Computed values

MnAg₃F₈ (space group #148)
functional: r2SCAN+U
ρλ along the worst axis: 64.6 ×10⁻¹⁶ Ω m²
spin polarization of the current: 100 %

Sn₄Pd₂Ni (space group #166)
functional: r2SCAN
ρλ along the worst axis: 22.8 ×10⁻¹⁶ Ω m²

EuMgPb (space group Pnma)
functional: r2SCAN
ρλ along the worst axis: 99.6 ×10⁻¹⁶ Ω m²
spin polarization of the current: 70 %

ZnPd₂Y₇ (space group #127)
functional: r2SCAN
ρλ along the worst axis: 35.3 ×10⁻¹⁶ Ω m²
spin polarization of the current: -21 %

LaZnAl (space group Pnma)
functional: r2SCAN
ρλ along the worst axis: 46.0 ×10⁻¹⁶ Ω m²

Ag₃SrGe₂ (space group #12)
functional: r2SCAN
ρλ along the worst axis: 26.3 ×10⁻¹⁶ Ω m²

Hf4SiN3 (space group P63/mmc)
functional: r2SCAN
ρλ along the worst axis: 13.3 ×10⁻¹⁶ Ω m²

ZnZr₂P (space group #38)
functional: r2SCAN
ρλ along the worst axis: 21.9 ×10⁻¹⁶ Ω m²

In₃NiSr (space group #107)
functional: r2SCAN
ρλ along the worst axis: 15.0 ×10⁻¹⁶ Ω m²

ZrVSe4 (space group C2/m)
functional: r2SCAN+rVV10
ρλ along the worst axis: 119 ×10⁻¹⁶ Ω m²
spin polarization of the current: 30 %

Y2Au4ZnIn (space group P4/mmm)
functional: r2SCAN
ρλ along the worst axis: 11.7 ×10⁻¹⁶ Ω m²

Al₃Ga₂Ba₅Ge (space group #187)
functional: r2SCAN
ρλ along the worst axis: 88.8 ×10⁻¹⁶ Ω m²

Cu₂GeSe₃ (space group #157)
functional: r2SCAN
ρλ along the worst axis: 58.9 ×10⁻¹⁶ Ω m²

In₄Rh₂LaBa (space group #38)
functional: r2SCAN
ρλ along the worst axis: 27.0 ×10⁻¹⁶ Ω m²

Sn₂Hf₃ScC₂ (space group #156)
functional: r2SCAN
ρλ along the worst axis: 31.1 ×10⁻¹⁶ Ω m²

Sc4Cr2Si3C3 (space group C2/c)
functional: r2SCAN
ρλ along the worst axis: 77.3 ×10⁻¹⁶ Ω m²

V2WFe (space group P4/mmm)
functional: r2SCAN
ρλ along the worst axis: 11.2 ×10⁻¹⁶ Ω m²
spin polarization of the current: -21 %

Ir₅V₂Ti (space group #55)
functional: r2SCAN
ρλ along the worst axis: 22.6 ×10⁻¹⁶ Ω m²
spin polarization of the current: -13 %

BaYS2 (space group R-3m)
functional: r2SCAN+rVV10
ρλ along the worst axis: 19.2 ×10⁻¹⁶ Ω m²

CuNiCaAs₂ (space group #119)
functional: r2SCAN
ρλ along the worst axis: 18.3 ×10⁻¹⁶ Ω m²

ScCu₂Bi₂O₄Se₂ (space group #139)
functional: r2SCAN+rVV10
ρλ along the worst axis: 699 ×10⁻¹⁶ Ω m²

Ga₃V₄Sc₂N₃ (space group #15)
functional: r2SCAN
ρλ along the worst axis: 106 ×10⁻¹⁶ Ω m²

Mg2Ir2Zn (space group P4/mbm)
functional: r2SCAN
ρλ along the worst axis: 22.7 ×10⁻¹⁶ Ω m²
spin polarization of the current: 1 %

Sc₈P₃Te₄S (space group #166)
functional: r2SCAN
ρλ along the worst axis: 56.5 ×10⁻¹⁶ Ω m²